| formula | system | functional | remark | segregation energy at the most stable site, relative to a substitutional site in bulk Mo (negative = favorable segregation) [eV] |
|---|---|---|---|---|
| bcc Mo Σ5 (310)[001] symmetrical tilt grain boundary with Ir impurity | one impurity atom per 0.78 nm² | RPBE | the same calculation in r2SCAN missed its lab check | -0.81 |
| Ga-decorated Mo(110)–bcc Ta(110) coincidence interface | solute coverage 1 atom per 0.63 nm², 9:8 coincidence cell, 19.5° rotation, Ta strained 1.1% and 1.1% | r²SCAN | not checked against measurements; an idealized interface, with no sites tried inside the Ta; an atom of the conductor has entered the other material | -0.46 |